Relaxed structures from a DFT study of the aqueous equilibrium [Hf(OH)6]²⁻ + C9H7NO ⇌ [Hf(C9H6NO)(OH)5]²⁻ + H2O; ligand, in any protonation state: 8-hydroxyquinolinate

They can include metastable forms and fragments. Learned potentials proposed many of the starting structures.

A dissolved species (9 C, 11 H, 1 Hf, 1 N and 6 O atoms, charge -2, singlet), relaxed in B3LYP-D4 in a continuum of water:
28
pbc="F F F"
Hf -1.059 -0.756 1.921
O -1.56 -0.798 -0.283
C -0.804 -0.298 -1.229
C -1.134 -0.309 -2.588
C -0.269 0.257 -3.551
C 0.935 0.843 -3.198
C 1.314 0.876 -1.83
C 2.521 1.453 -1.355
C 2.799 1.435 -0.005
C 1.875 0.84 0.885
N 0.739 0.293 0.479
C 0.446 0.304 -0.852
H -2.079 -0.763 -2.897
H -0.566 0.227 -4.604
H 1.599 1.278 -3.949
H 3.215 1.905 -2.068
H 3.718 1.87 0.392
H 2.069 0.806 1.958
O -1.834 -0.973 3.902
O 0.581 -0.338 3.215
O -1.777 1.226 1.835
O -0.055 -2.578 1.523
O -2.965 -1.737 1.711
H -2.74 -1.308 3.85
H 0.3 -0.524 4.12
H -1.661 1.722 1.014
H -0.454 -3.135 0.841
H -3.153 -1.818 0.765

A dissolved species (9 C, 11 H, 1 Hf, 1 N and 6 O atoms, charge -2, singlet), relaxed in B3LYP-D4 in a continuum of water:
28
pbc="F F F"
Hf -0.087 2.184 0.784
O 0.254 0.195 1.802
C 0.282 -0.961 1.186
C 0.518 -2.185 1.82
C 0.533 -3.393 1.086
C 0.315 -3.421 -0.281
C 0.069 -2.202 -0.968
C -0.168 -2.114 -2.364
C -0.399 -0.882 -2.939
C -0.393 0.274 -2.125
N -0.175 0.231 -0.819
C 0.053 -0.978 -0.234
H 0.694 -2.195 2.898
H 0.724 -4.328 1.621
H 0.328 -4.358 -0.841
H -0.165 -3.026 -2.968
H -0.584 -0.78 -4.009
H -0.57 1.263 -2.55
O 0.086 4.304 1.014
O -0.541 3 -1.138
O -0.024 2.548 2.899
O 1.978 2.05 0.369
O -2.151 1.766 1.008
H 0.236 4.505 1.948
H -0.562 3.962 -1.049
H 0.02 1.691 3.347
H 2.381 1.174 0.313
H -2.654 1.672 0.188

A dissolved species (9 C, 11 H, 1 Hf, 1 N and 6 O atoms, charge -2, singlet), relaxed in B3LYP-D4 in a continuum of water:
28
pbc="F F F"
Hf 1.908 0.828 -1.013
O 0.985 1.004 1.036
C -0.128 0.422 1.416
C -0.662 0.513 2.705
C -1.871 -0.14 3.038
C -2.575 -0.891 2.113
C -2.071 -1.012 0.791
C -2.71 -1.753 -0.237
C -2.139 -1.81 -1.491
C -0.921 -1.131 -1.729
N -0.296 -0.431 -0.796
C -0.849 -0.359 0.448
H -0.128 1.1 3.457
H -2.254 -0.043 4.058
H -3.509 -1.391 2.378
H -3.65 -2.269 -0.021
H -2.605 -2.371 -2.303
H -0.444 -1.162 -2.709
O 0.654 2.444 -1.545
O 3.594 1.313 -2.247
O 2.715 -0.977 -0.274
O 3.19 2.092 0.173
O 1.513 -0.063 -2.901
H 0.37 3.042 -0.841
H 4.207 1.858 -1.736
H 2.643 -1.156 0.673
H 2.788 2.185 1.048
H 2.244 0.157 -3.493

A dissolved species (9 C, 11 H, 1 Hf, 1 N and 6 O atoms, charge -2, singlet), relaxed in B3LYP-D4 in a continuum of water:
28
pbc="F F F"
Hf 0.664 1.034 1.926
O -1.198 -0.106 1.389
C -1.44 -0.642 0.217
C -2.613 -1.333 -0.103
C -2.799 -1.893 -1.387
C -1.839 -1.783 -2.378
C -0.632 -1.087 -2.1
C 0.418 -0.914 -3.039
C 1.55 -0.218 -2.673
C 1.645 0.312 -1.365
N 0.688 0.169 -0.462
C -0.438 -0.517 -0.806
H -3.388 -1.437 0.66
H -3.731 -2.426 -1.596
H -1.99 -2.219 -3.368
H 0.314 -1.334 -4.043
H 2.375 -0.067 -3.371
H 2.526 0.873 -1.049
O -0.449 2.637 1.104
O -0.484 0.786 3.724
O 1.631 2.223 3.427
O 1.598 -0.828 2.29
O 2.452 1.763 1.018
H 1.108 2.187 4.239
H -1.253 0.239 3.513
H 2.291 -1.11 1.679
H 2.936 2.264 1.688
H 0.057 3.426 0.866

A dissolved species (9 C, 11 H, 1 Hf, 1 N and 6 O atoms, charge -2, singlet), relaxed in B3LYP-D4 in a continuum of water:
28
pbc="F F F"
Hf 2.671 0.69 -0.595
O 1.028 -0.679 -0.878
C -0.023 -1.078 -0.191
C -0.073 -2.345 0.399
C -1.201 -2.788 1.123
C -2.312 -1.982 1.282
C -2.316 -0.685 0.706
C -3.422 0.199 0.828
C -3.371 1.448 0.25
C -2.2 1.819 -0.456
N -1.154 1.025 -0.592
C -1.177 -0.217 -0.032
H 0.795 -2.999 0.285
H -1.185 -3.789 1.564
H -3.187 -2.32 1.84
H -4.304 -0.129 1.385
H -4.204 2.15 0.328
H -2.133 2.809 -0.92
O 2.01 0.865 1.402
O 1.376 2.221 -1.223
O 4.176 2.132 -0.543
O 3.231 0.077 -2.53
O 4.008 -0.72 0.262
H 1.106 1.178 1.54
H 0.458 1.879 -1.119
H 3.96 3.029 -0.831
H 2.787 -0.673 -2.948
H 4.655 -1.119 -0.335

A dissolved species with 12 outer waters (9 C, 35 H, 1 Hf, 1 N and 18 O atoms, charge -2, singlet), relaxed in B3LYP-D4 in a continuum of water:
64
pbc="F F F"
Hf 0.636 0.213 0.013
O -1.214 -0.831 -0.27
C -2.248 -1.117 0.516
C -2.155 -2.059 1.538
C -3.252 -2.349 2.379
C -4.463 -1.706 2.218
C -4.61 -0.745 1.183
C -5.827 -0.046 0.96
C -5.913 0.873 -0.062
C -4.771 1.092 -0.871
N -3.624 0.465 -0.694
C -3.509 -0.446 0.314
H -1.202 -2.572 1.683
H -3.129 -3.094 3.17
H -5.313 -1.921 2.868
H -6.683 -0.251 1.608
H -6.832 1.427 -0.259
H -4.816 1.813 -1.695
O 0.365 0.138 2.08
O -0.394 2.093 0.05
O 2.489 1.207 0.184
O 0.618 0.475 -2.111
O 1.652 -1.584 -0.036
H -0.343 0.668 2.479
H -0.976 2.221 -0.715
H 2.435 2.177 0.169
H 0.87 -0.309 -2.621
H 2.613 -1.723 0.027
O 1.485 3.965 -0.611
H 0.763 3.354 -0.309
H 1.673 3.639 -1.516
O -1.461 -2.071 -2.682
H -1.392 -1.587 -1.819
H -1.624 -1.372 -3.333
O -1.991 2.098 2.223
H -2.652 1.407 2.064
H -1.44 2.115 1.391
O 1.868 2.59 -3.076
H 1.497 2.841 -3.934
H 1.34 1.791 -2.766
O 4.525 -2.206 -0.264
H 4.349 -2.078 -1.232
H 4.616 -3.161 -0.133
O -1.898 1.374 -2.687
H -0.99 1.013 -2.539
H -2.444 0.979 -1.956
O 2.489 -0.684 3.502
H 1.672 -0.377 3.02
H 3.22 -0.513 2.863
O 3.857 -1.61 -2.852
H 2.919 -1.9 -2.869
H 3.838 -0.641 -2.648
O 3.996 1.019 -2.083
H 3.492 1.03 -1.225
H 3.451 1.602 -2.65
O 1.292 -2.736 -2.458
H 1.377 -2.367 -1.537
H 0.357 -2.553 -2.692
O 4.409 -0.057 1.57
H 3.735 0.483 1.074
H 4.54 -0.838 0.994
O 2.826 0.833 5.738
H 2.714 0.271 4.926
H 3.187 0.23 6.405

A dissolved species with 12 outer waters (9 C, 35 H, 1 Hf, 1 N and 18 O atoms, charge -2, singlet), relaxed in B3LYP-D4 in a continuum of water:
64
pbc="F F F"
Hf 0.768 0.465 -0.406
O -0.961 -0.754 -0.78
C -2.016 -1.026 -0.017
C -2.029 -2.131 0.832
C -3.137 -2.419 1.659
C -4.253 -1.605 1.661
C -4.289 -0.469 0.812
C -5.398 0.418 0.777
C -5.38 1.511 -0.06
C -4.244 1.714 -0.878
N -3.194 0.911 -0.878
C -3.179 -0.174 -0.048
H -1.146 -2.773 0.854
H -3.098 -3.297 2.309
H -5.11 -1.815 2.305
H -6.257 0.217 1.424
H -6.215 2.212 -0.107
H -4.206 2.571 -1.559
O 0.473 0.165 1.648
O -0.605 2.091 -0.405
O 2.252 1.91 -0.266
O 1.057 0.341 -2.503
O 2.162 -1.12 -0.185
H -0.208 0.739 2.037
H -1.47 1.796 -0.756
H 2.064 2.833 -0.486
H 0.521 -0.316 -2.979
H 2.643 -1.314 -1.004
O 0.114 4.294 -1.648
H -0.197 3.492 -1.124
H -0.617 4.928 -1.607
O 4.532 -3.683 1.594
H 3.541 -3.655 1.532
H 4.719 -3.971 2.5
O 1.829 -3.364 1.29
H 1.535 -2.919 2.121
H 1.913 -2.593 0.666
O -2.308 1.157 -3.618
H -2.493 1.085 -2.653
H -1.487 1.698 -3.687
O 0.134 2.509 -3.825
H 0.55 1.744 -3.342
H 0.126 3.232 -3.159
O 4.329 -0.878 1.39
H 4.604 -1.819 1.451
H 3.482 -0.928 0.862
O -1.227 -1.435 -3.419
H -1.637 -0.581 -3.68
H -1.158 -1.332 -2.44
O 4.788 1.079 -0.668
H 3.877 1.452 -0.512
H 4.866 0.389 0.02
O 3.69 -0.317 -2.906
H 2.738 -0.057 -2.806
H 4.143 0.145 -2.168
O 1.057 -1.747 3.408
H 0.794 -1.034 2.755
H 1.923 -1.43 3.745
O 3.571 -0.619 4.015
H 3.878 -0.674 3.073
H 4.203 -1.157 4.514
O -1.63 2.262 2.109
H -1.262 2.264 1.184
H -2.468 1.782 2.033

A dissolved species with 12 outer waters (9 C, 35 H, 1 Hf, 1 N and 18 O atoms, charge -2, singlet), relaxed in B3LYP-D4 in a continuum of water:
64
pbc="F F F"
Hf 0.311 0.336 0.464
O -1.67 -0.455 -0.139
C -1.948 -0.948 -1.332
C -3.187 -1.475 -1.694
C -3.399 -1.987 -2.995
C -2.398 -1.99 -3.949
C -1.12 -1.467 -3.618
C -0.018 -1.433 -4.511
C 1.186 -0.915 -4.085
C 1.299 -0.413 -2.769
N 0.291 -0.417 -1.91
C -0.902 -0.944 -2.309
H -3.994 -1.493 -0.959
H -4.383 -2.392 -3.244
H -2.567 -2.391 -4.951
H -0.138 -1.823 -5.525
H 2.056 -0.88 -4.743
H 2.239 0.01 -2.415
O -0.712 2.143 0.038
O -0.696 -0.124 2.317
O 1.469 1.24 2.049
O 1.064 -1.65 0.61
O 2.056 1.132 -0.478
H 1.001 1.17 2.893
H -1.453 -0.702 2.15
H 1.573 -1.992 -0.138
H 2.501 1.734 0.133
H -0.172 2.955 0.06
O -1.324 2.465 -2.552
H -1.563 1.611 -2.94
H -1.178 2.275 -1.58
O 2.475 3.677 1.923
H 3.429 3.572 1.79
H 2.114 2.74 2.001
O -2.121 2.208 2.464
H -1.763 2.408 1.568
H -1.614 1.377 2.649
O 1.509 2.928 -2.427
H 0.564 2.769 -2.634
H 1.728 2.217 -1.763
O 0.374 -1.118 4.516
H -0.324 -1.626 4.954
H -0.061 -0.727 3.694
O 4.24 -0.522 -0.201
H 3.446 0.017 -0.439
H 4.21 -0.49 0.781
O -3.396 -2.496 2.278
H -2.549 -2.73 1.838
H -3.586 -1.574 2.003
O -3.853 0.18 1.31
H -3.083 -0.038 0.722
H -3.502 0.925 1.839
O 0.957 4.595 -0.206
H 1.238 4.114 -1.016
H 1.573 4.294 0.503
O 3.743 -0.189 2.58
H 3.334 -1.059 2.788
H 2.952 0.379 2.382
O -0.976 -3.368 1.092
H -0.231 -2.73 0.912
H -0.589 -4.042 1.67
O 2.187 -2.509 2.92
H 1.568 -2.122 3.581
H 1.781 -2.243 2.051

A dissolved species with 12 outer waters (9 C, 35 H, 1 Hf, 1 N and 18 O atoms, charge -2, singlet), relaxed in B3LYP-D4 in a continuum of water:
64
pbc="F F F"
Hf -0.068 0.589 0.199
O -1.958 -0.493 -0.188
C -2.258 -1.062 -1.342
C -3.508 -1.603 -1.641
C -3.743 -2.229 -2.889
C -2.752 -2.333 -3.847
C -1.467 -1.787 -3.584
C -0.379 -1.846 -4.492
C 0.83 -1.285 -4.138
C 0.958 -0.646 -2.884
N -0.036 -0.564 -2.013
C -1.231 -1.139 -2.336
H -4.303 -1.544 -0.895
H -4.735 -2.644 -3.088
H -2.936 -2.825 -4.804
H -0.513 -2.337 -5.459
H 1.69 -1.317 -4.808
H 1.901 -0.185 -2.597
O -1.017 2.134 -0.836
O -1.206 0.658 2.007
O 0.959 1.928 1.564
O 0.863 -1.248 0.766
O 1.828 1.113 -0.727
H 0.376 2.083 2.321
H -2.068 0.235 1.895
H 1.752 -1.348 0.38
H 2.261 1.74 -0.133
H -0.528 2.949 -1.063
O -0.436 0.004 4.449
H 0.211 0.663 4.784
H -0.709 0.316 3.533
O 1.624 1.788 5.189
H 2.204 1.461 4.455
H 2.082 1.538 6.005
O -2.955 1.893 -2.659
H -2.23 1.959 -1.972
H -3.257 0.974 -2.605
O 2.937 0.784 2.987
H 2.256 1.202 2.388
H 2.594 -0.128 3.116
O 0.528 4.522 -1.537
H 1.077 3.934 -2.106
H 1.001 4.528 -0.672
O 1.961 2.598 -2.93
H 2.901 2.786 -3.068
H 1.93 1.992 -2.129
O -0.228 -3.588 0.155
H -0.523 -3.524 -0.766
H 0.191 -2.696 0.35
O 3.518 -0.938 -0.472
H 2.939 -0.131 -0.607
H 4.056 -0.725 0.305
O -1.972 -2.395 4.307
H -1.424 -1.599 4.452
H -2.102 -2.436 3.33
O 1.547 -1.663 3.328
H 0.848 -1.18 3.823
H 1.258 -1.565 2.378
O 1.76 4.371 0.945
H 1.487 3.433 1.189
H 2.727 4.35 0.899
O -2.427 -2.619 1.57
H -2.386 -1.775 1.068
H -1.7 -3.132 1.149
